{"compound": "orthorhombic MgSnN₂", "method": "AFQMC on cohesion (against r2SCAN)", "ΔE_coh (AFQMC − DFT) [eV per atom]": 0.06}
{"compound": "Hg₃Bi₄Sb₂", "space_group": "P1̄", "system": "(100)-oriented surface", "method": "r2SCAN+rVV10", "surface energy σ [J m⁻²]": 0.50}
{"compound": "In3AlN4", "space_group": "I-42m", "method": "DFT-r2SCAN", "magnetization M [μ_B/atom]": 0.00}
{"compound": "CsK2Au7", "space_group": "Cmmm", "method": "DFT-r2SCAN", "magnetization M [μ_B/atom]": 0.00}